Relaxed structures from a DFT study of Be on Al's site next to Ge on Al's site in AlN (P63mc)

They can include metastable forms, forms that only their symmetry keeps from distorting, and reference structures, such as a clean host or a free molecule. Many lattices were held, and may come from another functional. Learned potentials proposed many of the starting structures, and made any amorphous part.

A supercell with the defect (78 Al, 1 Be, 1 Ge and 80 N atoms), relaxed in r2SCAN:
160
Lattice="-12.4285 0 0 6.2142 -5.3817 9.9579 -1.5536 13.4542 0" pbc="T T T"
Al -12.403 1.758 0.005
Al -9.341 1.758 0.002
Al -6.217 1.793 0.002
Al -3.106 1.794 0.003
Al -10.875 4.474 0
Al -1.548 4.476 0
Al -12.428 7.174 0.002
Al -3.102 7.177 -0.001
Al -10.892 9.907 0.006
Al -4.658 9.87 0.003
Al -1.537 9.876 0.013
Be -12.381 12.585 0.05
Al -9.359 12.558 0.002
Al -6.22 12.56 0.003
Al -3.093 12.568 0.014
N -10.878 -0.899 1.848
N -7.765 -0.896 1.903
N -4.658 -0.899 1.902
N -1.551 -0.899 1.9
N -9.319 1.793 1.904
N -6.211 1.795 1.903
N -3.106 1.793 1.902
N -0.003 1.793 1.904
N -10.875 4.484 1.903
N -7.768 4.483 1.901
N -4.659 4.485 1.898
N -1.554 4.485 1.901
N -9.323 7.177 1.901
N -6.213 7.176 1.897
N -3.105 7.178 1.898
N -0.001 7.176 1.902
N -10.877 9.864 1.904
N -7.768 9.867 1.899
N -4.659 9.867 1.899
N -1.554 9.87 1.9
Al -10.875 0.868 2.454
Al -7.769 0.895 2.486
Al -4.659 0.896 2.491
Al -1.55 0.896 2.491
Al -9.323 3.581 2.484
Al -6.212 3.587 2.486
Al -3.106 3.587 2.49
Al 0 3.582 2.487
Al -10.877 6.278 2.486
Al -7.769 6.279 2.472
Al -4.657 6.279 2.483
Al -1.554 6.278 2.49
Al -9.325 8.976 2.485
Al -6.214 8.973 2.483
Al -3.105 8.974 2.491
Al 0.001 8.973 2.489
Al -10.899 11.675 2.454
Al -7.772 11.662 2.488
Al -4.657 11.66 2.491
Al -1.526 11.677 2.467
N -9.322 -1.793 4.377
N -6.212 -1.797 4.391
N -3.107 -1.797 4.392
N 0.001 -1.793 4.381
N -7.765 0.897 4.39
N -4.66 0.897 4.392
N -1.556 0.896 4.392
N 1.554 0.896 4.378
N -9.319 3.591 4.392
N -6.213 3.592 4.393
N -3.109 3.59 4.393
N 0 3.589 4.391
N -7.768 6.279 4.379
N -4.661 6.281 4.385
N -1.556 6.28 4.393
N 1.555 6.281 4.393
N -9.318 8.968 4.392
N -6.213 8.968 4.385
N -3.108 8.969 4.39
N -0.001 8.969 4.389
Al -7.767 4.489 4.949
Al -9.317 7.176 4.949
Al -6.214 7.176 4.946
Al -7.77 -0.901 4.969
Al -4.66 -0.899 4.98
Al -1.551 -0.9 4.976
Al 1.555 -0.897 4.966
Al -9.324 1.789 4.966
Al -6.214 1.792 4.976
Al -3.107 1.794 4.981
Al 0.004 1.79 4.97
Al -4.659 4.491 4.984
Al -1.554 4.485 4.98
Al 1.552 4.483 4.975
Al -3.11 7.177 4.984
Al -0.003 7.178 4.977
Al -7.763 9.866 4.982
Al -4.662 9.864 4.984
Al -1.555 9.871 4.974
Al 1.552 9.872 4.966
N -6.206 -3.598 6.884
N -3.116 -3.602 6.883
N 0 -3.589 6.876
N 3.111 -3.596 6.872
N -7.765 -0.901 6.875
N -4.661 -0.899 6.88
N -1.556 -0.901 6.879
N 1.556 -0.898 6.873
N -6.217 1.8 6.878
N -3.11 1.798 6.882
N 0.001 1.793 6.876
N 3.113 1.801 6.874
N -7.765 4.508 6.879
N -4.664 4.496 6.885
N -1.555 4.488 6.88
N 1.556 4.486 6.879
N -9.301 7.165 6.879
N -6.23 7.166 6.861
N -3.121 7.176 6.883
N 0.005 7.176 6.879
Al -6.212 -1.799 7.474
Al -3.109 -1.803 7.474
Al 0.001 -1.794 7.467
Al 3.108 -1.795 7.464
Al -7.767 0.892 7.467
Al -4.66 0.894 7.47
Al -1.555 0.895 7.468
Al 1.555 0.896 7.463
Al -6.192 3.581 7.482
Al -3.109 3.593 7.476
Al -0.005 3.586 7.468
Al 3.092 3.581 7.478
Ge -7.749 6.29 7.522
Al -4.661 6.282 7.526
Al -1.561 6.283 7.474
Al 1.538 6.269 7.481
Al -6.213 8.968 7.526
Al -3.108 8.97 7.477
Al -0.002 8.973 7.47
Al 3.111 8.992 7.479
N -4.659 -4.546 9.396
N -1.549 -4.482 9.37
N 1.555 -4.483 9.368
N 4.659 -4.487 9.366
N -6.212 -1.81 9.372
N -3.11 -1.808 9.372
N 0.002 -1.792 9.367
N 3.108 -1.795 9.365
N -4.663 0.893 9.37
N -1.557 0.897 9.37
N 1.557 0.901 9.365
N 4.663 0.893 9.367
N -6.216 3.587 9.368
N -3.119 3.598 9.373
N 0 3.593 9.368
N 3.117 3.596 9.368
N -7.738 6.297 9.379
N -4.711 6.31 9.396
N -1.562 6.286 9.371
N 1.562 6.284 9.37
Al -1.559 -0.905 9.955
Al 1.555 -0.896 9.955
Al -3.113 1.801 9.956
Al -0.001 1.795 9.953
Al -1.561 4.492 9.957
